At the r2SCAN+rVV10 level, trigonal Mg4SnGe11Se24 (P312) (anion: Se) shows a hydrolysis reaction energy ΔE for H2Se generation of -0.36 eV per H₂O.